Relaxed structures from a DFT study of Ga on Si's site at the C core of the Frank partial of vacancy type in SiC (P63mc)

They can include metastable forms and reference structures, such as a clean host or a free molecule. Learned potentials proposed many of the starting structures, and made any amorphous part.

The defect in the dipole's cell (C360GaSi359, charge +1), relaxed in r2SCAN:
720
Lattice="15.9459 -19.0004 0.0069 16.0182 19.0004 0.1043 0 0 12.3107" pbc="T T T"
Si 17.691 -13.535 0.034
C 17.71 -11.62 0.045
Si 15.936 -10.963 0.028
C 15.94 -9.071 0.035
C 3.544 2.27 0.024
Si 21.256 -10.861 0.069
C 21.255 -8.98 0.066
Si 19.475 -8.422 0.058
Si 24.801 -8.036 0.072
C 19.489 -6.538 0.069
Si 15.997 -5.932 0.054
Si 21.244 -5.859 0.076
C 16.052 -4.063 0.078
C 21.263 -3.995 0.09
Si 12.588 -3.363 0.055
Si 17.813 -3.437 0.093
C 17.891 -1.564 0.128
C 12.738 -1.534 0.118
Si 11.041 -0.907 0.131
Si 16.155 -0.939 0.123
Si 21.366 -0.91 0.142
Si 14.39 1.543 0.145
C 8.96 2.844 0.117
Si 5.339 3.021 0.063
C 14.284 3.402 0.126
C 19.484 3.424 0.14
Si 10.723 3.738 0.122
Si 21.24 3.992 0.139
Si 16.027 4.055 0.127
C 5.341 4.95 0.059
C 10.677 5.594 0.104
Si 7.099 5.77 0.086
C 16.003 5.928 0.11
C 21.267 5.852 0.104
Si 12.452 6.371 0.105
Si 17.765 6.574 0.107
C 7.121 7.669 0.077
C 12.465 8.248 0.091
C 17.766 8.467 0.089
Si 10.659 8.683 0.086
Si 15.99 9.08 0.088
C 10.664 10.562 0.07
C 11.04 0.889 0.173
C 16.125 0.927 0.151
Si 9.235 1.003 0.24
Si 19.538 1.554 0.2
C 21.273 0.918 0.29
C 8.051 -3.372 1.329
Si 8.001 -5.261 1.427
C 25.252 0.464 1.356
C 16.751 -16.741 1.535
C 13.221 -14.038 1.526
Si 15.017 -13.483 1.548
C 9.726 -11.107 1.52
Si 13.282 -10.828 1.546
C 7.948 -8.4 1.492
Si 11.524 -8.167 1.528
C 11.545 -6.289 1.529
C 6.183 -5.672 1.481
Si 9.87 -3.078 1.541
C 2.623 -2.901 1.481
Si 4.45 -2.285 1.468
Si 24.232 -1.102 1.542
C 4.328 -0.367 1.522
Si 0.74 0.333 1.505
Si 27.173 0.531 1.502
C 18.595 -14.174 1.577
Si 20.375 -13.465 1.603
C 15.037 -11.567 1.562
C 20.389 -11.552 1.607
Si 18.596 -10.975 1.589
C 18.599 -9.082 1.592
C 13.273 -8.939 1.551
C 23.927 -8.742 1.611
Si 16.832 -8.451 1.58
Si 22.122 -8.294 1.607
C 16.856 -6.565 1.592
C 22.125 -6.43 1.613
Si 18.62 -5.932 1.608
Si 13.361 -5.85 1.567
Si 23.872 -5.706 1.606
C 18.661 -4.061 1.629
C 13.43 -4 1.595
C 23.85 -3.887 1.601
Si 15.21 -3.426 1.619
Si 20.409 -3.4 1.635
Si 25.502 -2.975 1.599
C 29.106 -2.935 1.585
C 30.862 -0.304 1.588
Ga 6.134 0.448 1.606
C 6.296 2.483 1.592
C 27.351 2.52 1.585
Si 2.622 2.905 1.552
Si 29.17 3.028 1.61
Si 8.01 3.337 1.642
Si 23.867 3.8 1.581
C 8.023 5.233 1.63
C 23.923 5.645 1.593
C 13.363 5.833 1.647
C 18.633 5.934 1.65
Si 25.744 5.998 1.611
Si 9.769 6.101 1.639
Si 15.12 6.535 1.646
Si 20.409 6.511 1.64
C 9.795 7.981 1.627
Si 7.98 8.383 1.616
C 15.12 8.421 1.631
C 20.414 8.393 1.621
Si 23.99 8.713 1.606
Si 13.328 8.94 1.628
Si 18.654 9.083 1.625
C 13.32 10.839 1.612
C 18.646 10.984 1.612
Si 11.513 11.298 1.608
Si 22.208 11.413 1.603
Si 16.86 11.636 1.61
C 11.499 13.212 1.597
C 16.845 13.557 1.598
Si 13.219 14.087 1.593
Si 18.643 14.18 1.594
Si 14.963 16.756 1.585
C 15.307 -1.561 1.657
C 20.502 -1.541 1.673
C 10.06 -1.244 1.689
Si 13.585 -0.932 1.661
Si 18.745 -0.935 1.672
C 13.569 0.913 1.685
C 18.695 0.929 1.726
Si 11.831 1.489 1.702
Si 16.96 1.562 1.694
C 11.666 3.303 1.664
C 16.888 3.438 1.669
C 22.082 3.362 1.684
Si 13.404 3.983 1.662
Si 18.635 4.058 1.674
C 8.853 -0.242 1.807
Si 22.162 1.517 1.869
C 7.555 -0.747 2.174
Si 7.253 -2.565 2.834
Si 24.469 1.276 2.84
C 14.021 -16.689 3.045
Si 8.858 -7.875 3.028
C 8.861 -5.985 2.99
Si 5.336 -4.937 3.019
C 5.385 -2.966 2.99
Si 15.847 -16.088 3.071
C 15.897 -14.164 3.089
Si 17.691 -13.537 3.112
Si 12.371 -13.3 3.065
C 17.71 -11.622 3.123
C 12.38 -11.389 3.08
Si 15.936 -10.964 3.106
Si 21.258 -10.864 3.148
Si 10.634 -10.582 3.062
C 15.941 -9.072 3.113
C 21.256 -8.982 3.144
C 10.609 -8.695 3.062
Si 14.185 -8.374 3.096
Si 19.476 -8.423 3.135
Si 24.802 -8.037 3.15
C 14.214 -6.498 3.107
C 19.49 -6.539 3.146
C 24.805 -6.167 3.145
Si 15.997 -5.933 3.131
Si 10.689 -5.61 3.064
Si 26.525 -5.268 3.143
C 10.756 -3.749 3.088
Si 12.59 -3.365 3.135
Si 22.999 -3.313 3.138
C 26.496 -3.339 3.137
Si 28.155 -2.334 3.118
C 23.161 -1.417 3.112
C 1.665 -0.313 3.052
C 28.045 -0.27 3.067
Si 3.479 0.327 3.058
Si 29.936 0.357 3.118
C 3.549 2.265 3.093
Si 5.341 3.002 3.119
C 24.686 3.093 3.101
Si 26.531 3.323 3.13
C 5.35 4.931 3.145
C 26.591 5.244 3.149
Si 23.066 6.327 3.141
C 23.071 8.199 3.144
C 10.665 10.561 3.149
C 21.308 10.849 3.145
Si 14.177 11.552 3.148
Si 19.546 11.595 3.147
C 14.15 13.494 3.134
C 19.545 13.522 3.134
Si 15.932 14.19 3.134
C 15.899 16.12 3.126
Si 17.72 16.756 3.127
Si 21.244 -5.859 3.153
C 16.053 -4.063 3.156
C 21.262 -3.994 3.168
Si 17.813 -3.437 3.171
C 17.892 -1.564 3.205
C 12.748 -1.537 3.201
Si 11.053 -0.911 3.219
Si 16.156 -0.939 3.201
Si 21.366 -0.91 3.219
C 16.128 0.927 3.229
Si 14.393 1.543 3.222
C 8.96 2.835 3.187
C 14.285 3.402 3.204
C 19.484 3.423 3.218
Si 10.726 3.736 3.198
Si 21.24 3.992 3.217
Si 16.027 4.055 3.205
C 10.677 5.592 3.181
Si 7.103 5.764 3.163
C 16.003 5.928 3.188
C 21.267 5.852 3.181
Si 12.453 6.37 3.183
Si 17.765 6.574 3.185
C 7.121 7.664 3.156
C 12.465 8.248 3.17
C 17.766 8.467 3.167
Si 10.659 8.682 3.164
Si 21.32 8.957 3.156
Si 15.99 9.08 3.167
C 15.976 10.983 3.153
C 11.049 0.886 3.251
Si 9.245 0.996 3.33
Si 19.537 1.553 3.278
C 21.272 0.918 3.367
C 8.058 -3.392 4.419
C 25.252 0.464 4.433
Si 8.005 -5.274 4.511
Si 4.477 -2.289 4.545
C 16.757 -16.741 4.613
C 13.221 -14.037 4.604
Si 15.016 -13.483 4.625
C 15.037 -11.567 4.64
C 9.726 -11.107 4.598
Si 13.282 -10.829 4.623
C 13.274 -8.94 4.629
C 7.949 -8.4 4.57
Si 11.525 -8.169 4.606
C 11.546 -6.291 4.607
Si 13.362 -5.851 4.645
C 6.185 -5.674 4.56
Si 9.869 -3.071 4.62
C 2.641 -2.883 4.558
Si 24.232 -1.102 4.62
C 4.42 -0.321 4.607
Si 0.75 0.334 4.586
Si 27.173 0.532 4.579
Si 2.629 2.902 4.631
C 18.597 -14.179 4.654
Si 20.377 -13.474 4.682
C 20.39 -11.559 4.684
Si 18.597 -10.977 4.666
C 18.6 -9.084 4.67
C 23.927 -8.744 4.689
Si 16.833 -8.452 4.658
Si 22.122 -8.295 4.685
C 16.856 -6.566 4.67
C 22.125 -6.43 4.691
Si 18.62 -5.932 4.686
Si 23.872 -5.706 4.683
C 18.661 -4.061 4.706
C 13.432 -4.002 4.674
C 23.85 -3.887 4.679
Si 15.211 -3.427 4.697
Si 20.408 -3.4 4.713
Si 25.502 -2.975 4.677
C 29.109 -2.933 4.663
C 15.312 -1.562 4.737
Si 13.593 -0.932 4.74
C 30.869 -0.302 4.667
Si 6.14 0.415 4.699
C 6.29 2.354 4.669
C 27.351 2.52 4.662
Si 29.17 3.028 4.687
Si 8.021 3.307 4.722
C 11.666 3.303 4.743
C 16.888 3.438 4.747
Si 23.867 3.8 4.659
Si 13.404 3.983 4.741
C 8.016 5.21 4.708
C 23.923 5.645 4.67
C 13.363 5.833 4.725
C 18.633 5.934 4.727
Si 25.744 5.998 4.689
Si 9.77 6.094 4.717
Si 15.121 6.535 4.724
Si 20.409 6.511 4.718
C 9.794 7.975 4.704
Si 7.98 8.381 4.694
C 15.12 8.421 4.709
C 20.414 8.394 4.699
Si 23.99 8.713 4.684
Si 13.328 8.94 4.705
Si 18.655 9.083 4.703
C 13.321 10.839 4.69
C 18.647 10.985 4.689
Si 11.513 11.298 4.685
Si 22.208 11.412 4.681
Si 16.863 11.639 4.688
C 11.5 13.213 4.675
C 16.851 13.564 4.675
Si 13.22 14.088 4.67
Si 18.651 14.186 4.672
Si 14.966 16.758 4.663
C 20.501 -1.541 4.751
C 10.033 -1.232 4.765
Si 18.745 -0.935 4.751
C 13.573 0.913 4.763
C 18.695 0.929 4.805
Si 11.837 1.49 4.782
Si 16.96 1.561 4.772
C 22.082 3.362 4.761
Si 18.635 4.058 4.752
C 8.83 -0.18 4.896
Si 22.162 1.517 4.946
C 7.466 -0.71 5.175
Si 7.236 -2.537 5.883
Si 24.469 1.276 5.917
C 14.021 -16.689 6.121
Si 15.848 -16.087 6.148
Si 12.371 -13.3 6.142
Si 10.635 -10.582 6.14
C 10.609 -8.696 6.14
Si 8.859 -7.878 6.107
C 8.863 -5.991 6.07
Si 10.69 -5.611 6.141
Si 5.337 -4.936 6.098
C 5.383 -2.967 6.07
C 1.688 -0.309 6.127
C 28.045 -0.27 6.143
C 15.897 -14.164 6.165
Si 17.691 -13.538 6.188
C 17.71 -11.623 6.199
C 12.38 -11.39 6.158
Si 15.936 -10.964 6.183
Si 21.259 -10.865 6.223
C 15.941 -9.072 6.191
C 21.256 -8.983 6.22
Si 14.185 -8.374 6.174
Si 19.476 -8.424 6.213
Si 24.802 -8.037 6.227
C 14.214 -6.498 6.186
C 19.49 -6.539 6.224
C 24.805 -6.168 6.222
Si 15.997 -5.933 6.209
Si 21.244 -5.859 6.231
Si 26.525 -5.268 6.22
C 16.053 -4.063 6.235
C 21.262 -3.995 6.246
C 10.758 -3.75 6.163
Si 12.591 -3.365 6.212
Si 17.813 -3.437 6.249
Si 22.999 -3.313 6.216
C 26.496 -3.339 6.214
Si 28.155 -2.333 6.195
C 23.161 -1.417 6.189
Si 3.511 0.34 6.17
Si 29.935 0.358 6.193
C 3.554 2.268 6.179
Si 5.349 2.972 6.225
C 24.685 3.093 6.179
Si 26.531 3.323 6.207
C 5.356 4.91 6.214
C 26.591 5.244 6.227
Si 7.103 5.757 6.24
Si 23.066 6.327 6.219
C 7.122 7.659 6.231
C 12.465 8.247 6.247
C 23.072 8.199 6.222
C 17.766 8.468 6.245
Si 10.658 8.68 6.241
Si 21.32 8.957 6.234
Si 15.99 9.081 6.244
C 10.664 10.561 6.226
C 21.308 10.849 6.223
C 15.977 10.985 6.229
Si 14.177 11.553 6.225
Si 19.546 11.596 6.225
C 14.153 13.495 6.212
C 19.546 13.524 6.212
Si 15.935 14.193 6.212
C 15.905 16.124 6.202
Si 17.729 16.762 6.207
C 17.892 -1.564 6.284
C 12.747 -1.537 6.276
Si 11.052 -0.909 6.288
Si 16.156 -0.939 6.281
Si 21.366 -0.91 6.297
C 11.058 0.888 6.33
C 16.127 0.927 6.308
Si 14.392 1.543 6.303
C 8.959 2.836 6.276
C 14.284 3.402 6.283
C 19.484 3.423 6.296
Si 10.726 3.737 6.279
Si 21.24 3.992 6.295
Si 16.027 4.055 6.283
C 10.677 5.592 6.26
C 16.003 5.928 6.266
C 21.267 5.852 6.259
Si 12.452 6.37 6.261
Si 17.765 6.574 6.263
C 21.272 0.918 6.445
Si 9.257 0.999 6.383
Si 19.538 1.553 6.356
C 8.055 -3.386 7.486
C 25.252 0.464 7.511
C 7.948 -8.401 7.648
C 6.184 -5.673 7.638
Si 8.004 -5.271 7.584
C 2.641 -2.882 7.637
Si 4.476 -2.276 7.63
C 16.754 -16.74 7.688
C 18.596 -14.176 7.73
C 13.221 -14.037 7.681
Si 15.016 -13.483 7.703
C 15.037 -11.567 7.717
C 9.726 -11.107 7.676
Si 18.597 -10.977 7.742
Si 13.282 -10.828 7.701
C 18.6 -9.084 7.747
C 13.274 -8.939 7.707
Si 16.833 -8.452 7.735
Si 11.524 -8.168 7.684
C 16.856 -6.566 7.748
C 11.545 -6.289 7.686
Si 13.361 -5.85 7.723
Si 9.871 -3.082 7.695
C 29.108 -2.933 7.739
Si 24.232 -1.102 7.698
C 4.424 -0.32 7.711
C 30.866 -0.302 7.738
Si 0.745 0.335 7.658
Si 27.173 0.532 7.656
C 27.352 2.52 7.74
Si 2.624 2.906 7.714
Si 23.867 3.8 7.736
C 23.923 5.645 7.748
Si 13.22 14.088 7.747
Si 14.966 16.758 7.739
Si 20.377 -13.472 7.753
C 20.391 -11.558 7.756
C 23.927 -8.744 7.765
Si 22.122 -8.295 7.762
C 22.125 -6.43 7.768
Si 18.621 -5.932 7.763
Si 23.872 -5.706 7.761
C 18.661 -4.061 7.784
C 13.43 -4 7.753
C 23.85 -3.887 7.756
Si 15.21 -3.427 7.775
Si 20.409 -3.4 7.791
Si 25.502 -2.975 7.754
C 15.306 -1.561 7.816
C 20.502 -1.541 7.829
C 10.045 -1.245 7.837
Si 13.585 -0.932 7.82
Si 18.746 -0.935 7.829
C 13.569 0.913 7.846
C 6.293 2.4 7.773
Si 29.17 3.029 7.764
Si 8.011 3.319 7.805
C 11.665 3.303 7.823
C 16.888 3.438 7.825
C 22.082 3.362 7.839
Si 13.404 3.983 7.819
Si 18.635 4.058 7.83
C 8.016 5.218 7.787
C 13.362 5.833 7.802
C 18.633 5.934 7.805
Si 25.744 5.998 7.766
Si 9.768 6.096 7.795
Si 15.12 6.535 7.801
Si 20.409 6.511 7.795
C 9.794 7.977 7.782
Si 7.98 8.381 7.77
C 15.12 8.421 7.786
C 20.414 8.394 7.776
Si 23.99 8.713 7.762
Si 13.328 8.94 7.783
Si 18.655 9.083 7.78
C 13.32 10.839 7.767
C 18.647 10.985 7.767
Si 11.513 11.298 7.762
Si 22.208 11.412 7.76
Si 16.863 11.639 7.766
C 11.499 13.213 7.752
C 16.851 13.564 7.753
Si 18.652 14.188 7.751
C 8.836 -0.242 7.904
C 18.696 0.929 7.882
Si 11.832 1.489 7.861
Si 16.96 1.562 7.851
Si 22.162 1.517 8.024
C 7.517 -0.725 8.169
Si 6.102 0.493 8.202
Si 7.244 -2.557 8.969
Si 24.47 1.276 8.995
C 8.86 -5.985 9.148
C 5.383 -2.963 9.149
C 14.02 -16.689 9.199
Si 15.846 -16.087 9.226
C 15.897 -14.163 9.243
Si 12.371 -13.3 9.22
C 12.38 -11.39 9.235
Si 10.634 -10.582 9.217
C 10.608 -8.695 9.218
Si 8.857 -7.876 9.185
Si 10.688 -5.609 9.221
Si 5.336 -4.935 9.177
C 10.752 -3.747 9.246
C 1.652 -0.312 9.2
C 28.044 -0.27 9.22
Si 3.458 0.325 9.242
Si 17.691 -13.536 9.267
C 17.71 -11.621 9.277
Si 15.936 -10.964 9.261
Si 21.257 -10.863 9.3
C 15.94 -9.072 9.268
C 21.255 -8.981 9.297
Si 14.185 -8.374 9.252
Si 19.475 -8.423 9.29
Si 24.801 -8.037 9.304
C 14.214 -6.498 9.263
C 19.49 -6.538 9.301
C 24.805 -6.168 9.299
Si 15.997 -5.933 9.287
Si 21.244 -5.859 9.308
Si 26.525 -5.268 9.297
C 16.053 -4.063 9.312
C 21.262 -3.995 9.323
Si 12.586 -3.364 9.291
Si 17.813 -3.437 9.326
Si 22.999 -3.313 9.293
C 26.495 -3.339 9.291
Si 28.155 -2.334 9.272
C 23.161 -1.417 9.267
Si 29.934 0.358 9.27
C 3.545 2.271 9.256
Si 5.338 3.026 9.305
C 24.686 3.093 9.256
Si 26.531 3.323 9.285
C 5.345 4.944 9.295
C 26.591 5.244 9.305
C 10.675 5.594 9.338
Si 7.101 5.767 9.319
C 16.003 5.929 9.343
C 21.267 5.852 9.337
Si 23.066 6.327 9.297
Si 12.452 6.371 9.339
Si 17.765 6.574 9.34
C 7.121 7.666 9.31
C 12.465 8.248 9.324
C 23.071 8.199 9.3
C 17.766 8.468 9.322
Si 10.658 8.681 9.319
Si 21.32 8.957 9.311
Si 15.99 9.08 9.321
C 10.664 10.561 9.303
C 21.308 10.849 9.301
C 15.977 10.984 9.306
Si 14.177 11.553 9.303
Si 19.546 11.596 9.303
C 14.151 13.494 9.289
C 19.546 13.524 9.29
Si 15.932 14.191 9.29
C 15.898 16.12 9.279
Si 17.718 16.759 9.284
C 17.892 -1.564 9.361
C 12.733 -1.534 9.357
Si 11.032 -0.913 9.376
Si 16.156 -0.939 9.357
Si 21.366 -0.91 9.375
C 11.029 0.884 9.404
C 16.127 0.927 9.386
Si 14.393 1.543 9.38
Si 19.538 1.554 9.434
C 8.953 2.841 9.352
C 14.285 3.402 9.36
C 19.484 3.424 9.373
Si 10.723 3.738 9.356
Si 21.24 3.992 9.372
Si 16.027 4.056 9.361
C 21.273 0.918 9.523
Si 9.227 1.003 9.483
C 8.047 -3.379 10.571
Si 6.086 0.465 10.607
C 25.252 0.464 10.589
C 7.948 -8.4 10.726
C 6.182 -5.673 10.716
Si 8 -5.267 10.665
C 2.629 -2.889 10.712
Si 4.457 -2.275 10.709
Si 0.732 0.333 10.739
Si 27.173 0.531 10.734
C 16.75 -16.741 10.767
C 18.594 -14.173 10.809
C 13.221 -14.038 10.759
Si 15.017 -13.483 10.781
Si 20.371 -13.457 10.836
C 15.038 -11.567 10.795
C 20.387 -11.547 10.836
C 9.726 -11.106 10.753
Si 18.595 -10.972 10.82
Si 13.282 -10.828 10.778
C 18.598 -9.08 10.825
C 13.274 -8.939 10.784
C 23.927 -8.742 10.843
Si 16.832 -8.451 10.813
Si 22.121 -8.294 10.84
Si 11.524 -8.168 10.762
C 16.856 -6.565 10.826
C 22.125 -6.43 10.846
C 11.545 -6.29 10.763
Si 18.62 -5.932 10.841
Si 13.361 -5.85 10.8
Si 23.872 -5.706 10.838
C 13.43 -4.001 10.829
C 23.85 -3.887 10.834
Si 9.858 -3.071 10.778
Si 25.502 -2.975 10.832
C 29.106 -2.935 10.817
Si 24.232 -1.102 10.775
C 4.358 -0.331 10.783
C 30.858 -0.303 10.818
C 27.351 2.52 10.817
Si 2.623 2.906 10.794
Si 29.17 3.028 10.842
Si 23.867 3.8 10.814
C 23.923 5.645 10.826
Si 25.745 5.998 10.844
Si 7.98 8.384 10.849
Si 23.99 8.713 10.84
C 13.32 10.839 10.844
C 18.646 10.984 10.844
Si 11.513 11.298 10.84
Si 22.207 11.413 10.837
Si 16.861 11.638 10.843
C 11.499 13.212 10.83
C 16.848 13.561 10.83
Si 13.219 14.087 10.825
Si 18.646 14.185 10.828
Si 14.962 16.756 10.817
C 18.661 -4.06 10.862
Si 15.21 -3.426 10.852
Si 20.409 -3.4 10.869
C 15.306 -1.561 10.89
C 20.502 -1.541 10.906
C 10.004 -1.23 10.925
Si 13.585 -0.932 10.894
Si 18.746 -0.935 10.906
C 13.564 0.913 10.917
Si 11.825 1.489 10.936
Si 16.96 1.562 10.928
C 6.269 2.431 10.856
Si 7.999 3.322 10.886
C 11.664 3.303 10.897
C 16.888 3.438 10.903
C 22.082 3.362 10.917
Si 13.403 3.983 10.895
Si 18.635 4.058 10.907
C 8.015 5.223 10.865
C 13.362 5.833 10.88
C 18.633 5.934 10.883
Si 9.767 6.098 10.874
Si 15.12 6.535 10.879
Si 20.409 6.511 10.873
C 9.794 7.979 10.86
C 15.12 8.421 10.863
C 20.414 8.394 10.854
Si 13.328 8.94 10.86
Si 18.654 9.083 10.858
C 8.778 -0.194 11.039
C 18.696 0.929 10.96
Si 22.163 1.517 11.102
C 7.406 -0.691 11.318
Si 7.211 -2.515 12.03
Si 24.47 1.276 12.072
C 8.86 -5.985 12.224
C 5.367 -2.971 12.225
C 14.019 -16.689 12.277
Si 15.845 -16.088 12.304
C 15.897 -14.164 12.321
Si 12.371 -13.3 12.298
C 12.38 -11.39 12.313
Si 10.634 -10.582 12.295
C 10.608 -8.695 12.295
Si 14.185 -8.374 12.329
Si 8.857 -7.875 12.262
C 14.214 -6.498 12.34
Si 10.688 -5.609 12.296
Si 5.331 -4.934 12.253
C 10.755 -3.747 12.318
C 23.162 -1.417 12.345
C 1.649 -0.312 12.276
C 28.043 -0.271 12.299
Si 3.467 0.323 12.313
Si 29.932 0.357 12.35
C 24.686 3.093 12.334
C 24.804 -6.167 12.377
Si 26.525 -5.268 12.375
Si 22.999 -3.313 12.371
C 26.495 -3.34 12.37
Si 28.154 -2.335 12.351
Si 26.531 3.323 12.363
C 26.591 5.244 12.382
Si 23.066 6.327 12.374
C 23.071 8.199 12.377
Si 21.319 8.957 12.389
C 21.308 10.849 12.378
C 15.976 10.982 12.384
Si 14.176 11.552 12.381
Si 19.545 11.595 12.38
C 14.149 13.493 12.367
C 19.542 13.52 12.367
Si 15.93 14.189 12.367
C 15.895 16.118 12.357
Si 17.715 16.758 12.362
